Simulation summary

gaseous ZrCl3(hfac)⁻ (doublet, anion of: trichloro(hexafluoroacetylacetonato)zirconium) was studied in ωB97X-D3(BJ), where its smallest Cl-Zr-O angle equals 88 degrees, its largest Cl-Zr-O angle equals 170 degrees and its O-Zr-O angle equals 82 degrees.